Calculated properties

## Q³ α-cristobalite SiO₂(101) surface (4.9 SiOH nm⁻²), band of the skeletal bend at C bonded to three C and Hf (3 modes per cell) at the reacting site after the step O-H* + Hf(MeCp)2Me(OMe) → O-Hf(MeCp)2(OMe)* + CH4, cell area 1.6 nm²
r2SCAN+rVV10 results
remark: such values missed their lab check in r2SCAN+rVV10; the product may have lower forms
harmonic wavenumber (intensity-weighted mean): 633 cm-1
harmonic wavenumber with D in place of H: 562 cm-1